Computed values

Calculations on Cu2HgSiTe3Se in No. 8 with r2SCAN yield an atomic volume of 26.6 Å³ per atom.